When Cu substituting for Fe in FeCo2Ni [P4/mmm] (12.5% Cu) is calculated with DFT (PBEsol), the lattice constant a is 3.469 Å, the lattice constant c is 3.514 Å, the mean distance from the doped site to its 12 nearest neighbours is 2.469 Å and the change in volume per atom is -0.016 %.
When CrVO3 [R32] is calculated with DFT (PBE), the lattice constant a is 4.919 Å and the lattice constant c is 14.08 Å.